Calculated properties

compound, space group, system, theory, calculated VBM–CBM gap [eV], expt.
rock-salt KBr(001) slab, -, t_film = 19.7 Å, HSE06, 5.50, bulk KBr (Fm-3m): band gap 7.4 eV
TaNb2MoW12, "Fmmm, No. 69", -, PBEsol+DMFT, 0.00, -